According to DFT (PBEsol), In2B5P2Sb5 in Cm has a mean B-site bond distance (CN = 4) of 2.211 Å. According to DFT (PBEsol), BAl7N8 in Cm has a mean B-site bond distance (CN = 4) of 1.703 Å. At the DFT (PBE) level, In5BN6 in Cm shows a mean B-site bond distance (CN = 4) of 1.788 Å. According to DFT (PBEsol), InB4Sb5 in Cm has a mean B-site bond distance (CN = 4) of 2.293 Å. According to r2SCAN meta-GGA, B3P2As in Cm has a mean B-site bond distance (CN = 4) of 1.999 Å.